Computed values

crystal; symmetry; method; result
YGaPo₂; No. 166; r2SCAN+rVV10 shifted to the HSE06 gap; "ordinary refractive index at 589 nm 4.84; index of refraction along c at a wavelength of 589 nm 4.82"
Zr₄C₂BiS; No. 187; r²SCAN; "Vzz at the S nucleus 2.06 ×10²¹ V/m²; S-site field-gradient asymmetry parameter 0.00; absolute value of the nuclear quadrupole coupling constant of sulfur 3.46 MHz; highest S NQR frequency 1.73 MHz"
La₂Zn₃Al₅; No. 72; r²SCAN; "elastic constant C11 120 GPa; elastic constant C12 63.2 GPa; elastic constant C13 61.4 GPa; elastic constant C22 137 GPa; elastic constant C23 29.1 GPa; elastic constant C33 140 GPa"
BaInSb; No. 62; r2SCAN+rVV10; "Ba 5d partial density of states at the Fermi level per eV per Ba atom 0.048; In 5s partial density of states at the Fermi level per eV per In atom 0.045; In 5p partial density of states at the Fermi level per eV per In atom 0.067; Sb 5s partial density of states at the Fermi level per eV per Sb atom 0.006; Sb 5p partial density of states at the Fermi level per eV per Sb atom 0.059"
Rb₂Mg₂TeO₆; No. 12; r²SCAN; "hole mass along the b-axis 3.5 m_0; hole effective mass mh* at 10° from [100] 4.7 m_0; mh* (10° from c*) 14 m_0"
MgRhCuGa; No. 47; r²SCAN; product of resistivity and electron mean free path along the least favourable axis 14.9 ×10⁻¹⁶ Ω m²
Zr3CoZn; C2/m; r²SCAN; "distance between nearest cobalt atoms 2.44 Å; distance between nearest zinc atoms 2.45 Å; shortest Zr–Co distance 2.46 Å"
Ba₂Rh₄InSn₃; No. 115; r²SCAN; DOS at EF with SOC 0.55 per eV per atom
TlLaTeS; No. 166; r2SCAN+rVV10; mean atomic volume 33.2 Å³ per atom
(NH₄)₂S₅; No. 14; r2SCAN+rVV10; "conduction-band effective mass at 14° from the normal to the (001) plane 1.2 m_0; me* (14° from [100]) 1.9 m_0; me*[010] 2.0 m_0"
Sc₄AgInAl₂; No. 166; r²SCAN; mean imaginary dielectric constant ε₂ due to interband transitions at wavelengths of 800 to 2500 nm 22
SrCoAl₆; No. 123; r²SCAN; "400–700 nm absorption cross section per volume of a sphere in water in the small-particle limit 13 μm²/μm³; 700–1350 nm absorption cross section per volume of a sphere in water in the small-particle limit 8.1 μm²/μm³"
Mn₂Fe₇; No. 164; r²SCAN; "Vzz at the Mn nucleus -0.47 ×10²¹ V/m²; Mn-site field-gradient asymmetry parameter 0.00; absolute value of the nuclear quadrupole coupling constant of manganese 3.79 MHz; highest Mn NQR frequency 1.14 MHz"
C12H22Er2O23; P1; r2SCAN+rVV10; "elastic constant C45 0.3 GPa; elastic constant C46 2.7 GPa; elastic constant C56 0.3 GPa"
Rb₂HfSe₃; No. 63; r2SCAN+rVV10; average electron effective mass 0.61 m_0
ZrFe₃; No. 194; r²SCAN; electronic density of states at the Fermi level N(EF) 0.50 per eV per atom
TaPd₂Au₆; No. 12; r²SCAN; "interband part of Im ε(ω) at a photon energy of 3 eV 16; interband part of Im ε(ω) at a photon energy of 5 eV 6.7"
Cs₂RbGdF₆; No. 14; r²SCAN; "electron effective mass mn* (density of states) 26 m_0; effective DOS Nc (T = 300 K) 3.3e+21 cm⁻³; CB1–CB2 separation within the CBM spin channel 0.00 eV; energy of the opposite-spin conduction band minimum above the CBM 0.04 eV; mh* 20 m_0; effective hole mass for density of states calculations 21 m_0"
Mg₂NbRh₃; No. 164; r²SCAN; "modulus of elasticity in shear 81.5 GPa; elastic modulus (E) 211 GPa; lateral contraction ratio ν 0.29; ρ 8.27 g/cc; bulk modulus under hydrostatic loading 170 GPa; A^U 0.03"
Ti₆Ir₅Pt; No. 12; r²SCAN; "Ti 3d partial density of states at the Fermi level per eV per Ti atom 0.77; Ir 5d partial density of states at the Fermi level per eV per Ir atom 0.25; Pt 5d partial density of states at the Fermi level per eV per Pt atom 0.16"
TiAuSi; No. 62; r²SCAN; electronic density of states at the Fermi level N(EF) 0.61 per eV per atom
BaAg₂PuCl₈; No. 2; r2SCAN+U; "normalized first moment of the occupied Pu 5f projected density of states about the VBM -2.60 eV; 3p orbital population per Cl atom (occupied states) 5.5; normalized first moment of the occupied Cl 3p projected density of states about the VBM -2.63 eV"
Sr₃Ag₄Ga₂; No. 12; r²SCAN; "shortest Ag–Ga distance 2.66 Å; shortest Sr–Ag distance 3.25 Å"
La₄CoIn; No. 12; r²SCAN; "distance between nearest cobalt atoms 2.47 Å; shortest La–Co distance 2.56 Å; shortest La–In distance 3.51 Å"